Calculated properties

With r2SCAN meta-GGA, we obtain for CeYNi4 in F-43m, No. 216 (no spin) a shear modulus of 50 GPa and a Young's modulus of 134 GPa.